Simulation summary

| Crystal | Space group | Functional | Calculated minimum direct energy gap [eV] |
|---|---|---|---|
| BS | C2/m, monoclinic | HSE06 | 3.41 |
| NaCa3La3Cd6As6Se5 | P3m1, trigonal | r2SCAN | 0.61 |